{"compound": "N on O's site with added F near the interface of amorphous Al2O3 on amorphous InGaZnO4", "system": "6.5 Å into the amorphous InGaZnO4 from interface 1", "method": "HSE06", "remark": "one site in one model; includes a wider rearrangement of the stack; its depth differs with its charge; not checked against measurements", "energy gain on capture of a free F atom (positive if bound) without change of the charge state +3 [eV]": 3.28, "energy gain on capture of a free F atom (positive if bound) without change of the charge state +1 [eV]": 3.04}
{"compound": "N in place of O with additional F near the interface of amorphous SiO2 atop amorphous InGaZnO4 in model 2", "system": "distance from interface 1 into the amorphous InGaZnO4: 6.4 Å", "method": "HSE06", "remark": "one site in one model; its depth differs with its charge; not checked against measurements", "energy gain on capture of a free F atom (positive if bound) without change of the charge state -1 [eV]": 2.22, "binding energy with respect to atomic F (positive = exothermic binding) at EF = EC of amorphous InGaZnO4 [eV]": 3.93}